Calculated properties

[DFT-r2SCAN] MoN2 (molybdenum dinitride) (P6_3/mmc): E_f = -0.4 eV/atom
[r²SCAN+rVV10] CuRhTe (P4/nmm): E_f = 0.0 eV/atom
[DFT-PBE] Ta4WOsB4 (P4/m): E_f = -0.6 eV/atom
[DFT-r2SCAN] V4C2N (P4_122), no spin: E_f = -0.8 eV/atom
[DFT-HSE06] CaMg5P4 (P-3m1): E_f = -0.9 eV/atom
[DFT-PBE] Ta4Ni3P (I4/mcm): E_f = -0.3 eV/atom
[DFT-r2SCAN] ReTc2C (P-6m2): E_f = -0.1 eV/atom
[HSEsol] RbLuHfO4 (P2/m): E_f = -3.2 eV/atom
[r²SCAN+U] Na2FeTeO6 (R3): E_f = -1.6 eV/atom
[DFT-r2SCAN] CaIr2As2 (P3_221): E_f = -0.7 eV/atom
[DFT-r2SCAN] Ni2Au7Ga3 (P4/mmm): E_f = -0.1 eV/atom
[r²SCAN+U] SrFeInO4 (R3m): E_f = -2.1 eV/atom